DFT results

An As-on-Se substitution in HfSSe (P-6m2) (site fraction 1/8) was studied in r²SCAN+D3(BJ) (remark: doubtful), where its N(E) within ~0.4 eV of EF equals 0.230 states/eV per atom. Within HSE06 hybrid DFT, a 2D slab of MoSeTe (Pnma) (3-layer slab) is found to have an ionization energy of 5.24 eV. Within DFT (PBE), an O-on-N substitution (next to 4 Ti and 2 Zr) in ZrTiN (Cmmm) (site fraction 1/8) is found to have a unit-cell edge length a of 7.033 Å, a lattice constant b of 7.681 Å, a lattice constant c of 3.174 Å, an average bond length at the dopant site (6 nearest neighbors) of 2.174 Å and a relative change in volume per atom of -0.001 %. A neutral O vacancy (4-fold site) in monoclinic zirconium oxide (P21/c) (O-rich case, periodic cell with 24 atoms) was studied in SevenNet-0 (machine-learned potential), where its E_form equals 6.28 eV. Within DFT (PBE), substitutional Zr in body-centered cubic columbium (site fraction 1/32) is found to have a substitution energy E_sub of 0.34 eV. Within r2SCAN meta-GGA, Be3CdS3Se (R3m) is found to have a ΔEf of -0.94 eV per atom. Within PBE+D3(BJ), a 2D slab of NbWS4 (Pm) (2-layer slab) is found to have a mean NN distance of 2.419 Å, a thickness d from the bottommost to the topmost atom of 9.082 Å and an average layer-to-layer distance of 5.916 Å. Within DFT (PBEsol), TiMoN2 (P-3m1) is found to have an average band velocity magnitude at EF of 3.708 10⁵ m/s. Within rev-vdW-DF2, a neutral Sb vacancy (site 1 of 2) in GeBi2Sb2Te7 (P3m1) (simulation box of 36 atoms) is found to have an average outward displacement of the defect's nearest neighbors of -0.076 Å and a largest displacement magnitude among host-lattice atoms of 0.158 Å. Bi3SbSe3Te3 (Pm) was studied in PET-OMAD-S+D3(BJ) (machine-learned potential), where its Hill-averaged shear modulus GH equals 21.83 GPa, its isotropic Young's modulus in the Voigt–Reuss–Hill (VRH) scheme equals 56.22 GPa and its Poisson's ratio νH in the Hill approximation equals 0.288. A (001)-oriented surface of Pd (palladium) (Fm-3m) (11.6 Å thin film) was studied in DFT (PBE), where its E_vac − EF equals 5.12 eV. In experiments on Pd (Fm-3m), the work function is 5 eV (photoelectric). Co3Al2GeO8 (Imm2) was studied in WC (remark: doubtful), where its N(E) within ~0.4 eV of EF equals 0.416 states/eV per atom and its spin polarization around the Fermi energy equals -2.00 %.